crystal	theory	result
substitutional Mn at a site 1.8 Å below the Cu(100) surface	rev-vdW-DF2	Mn height above the topmost atoms of the clean surface -1.70 Å; Mn displacement from the ideal lattice site 0.05 Å; Mn–Cu nearest-neighbour distance 2.53 Å; net Bader charge of Mn 0.55 e; change in the slab's magnetic moment 3.9 Bohr magnetons; largest host-lattice atomic displacement u_max 0.06 Å
substitutional manganese impurity on a host site 0.8 Å below the stepped (10-15) face of ruthenium	rev-vdW-DF2	Mn height above the topmost atoms of the clean surface -0.73 Å; Mn displacement from the ideal lattice site 0.03 Å; Mn–Ru nearest-neighbour distance 2.59 Å; net Bader charge of Mn 0.52 e; largest host-lattice atomic displacement u_max 0.03 Å